MACE-MPA-0 (machine-learned potential) run on hexagonal Li3P (P63/mmc), Se substituting for P, 1 in 6 finished: substitutional energy = -1.14 eV
PET-OMAD-S (machine-learned potential) run on trigonal ordered Ta0.5Nb0.5C (No. 156), Ti dopant on a Ta site (TiTa) (site 1 of 3), 1 of 12 replaced finished: substitutional energy = -0.87 eV
PBE+D3(BJ) run on trigonal C2As2Te (No. 164), I dopant on a Te site (ITe), 1 of 7 replaced (remark: doubtful) finished: substitutional energy = 0.56 eV
DFT-PBE run on orthorhombic yttrium scandium nitride YSc2N3 (No. 47), Pb dopant on an Y site (PbY), 1 of 4 replaced (remark: doubtful: it includes the strain energy of another functional's geometry) finished: substitutional energy = 6.53 eV
DFT (LDA) run on orthorhombic palladium sulfide PdS2 (No. 61), Rh dopant on a Pd site (RhPd), 1 of 8 replaced (remark: doubtful: it includes the strain energy of another functional's geometry) finished: substitutional energy = -0.95 eV
DFT-PBE run on orthorhombic cadmium tin oxide CdSn5O6 (No. 25), Sb dopant on a Sn site (SbSn) (site 2 of 3), 1 of 10 replaced (remark: doubtful) finished: substitutional energy = 0.50 eV
RPBE run on orthorhombic tantalum titanium silicide TaTi3Si4 (No. 47), Sb dopant on a Si site (SbSi) (site 1 of 2), 1 of 16 replaced (remark: doubtful: it includes the strain energy of another functional's geometry) finished: substitutional energy = 1.16 eV
DFT-PBEsol run on tetragonal ordered Si0.5Ge0.5C (No. 115), B dopant on a C site (BC) (next to 4 Si), 1 of 16 replaced finished: substitutional energy = 1.85 eV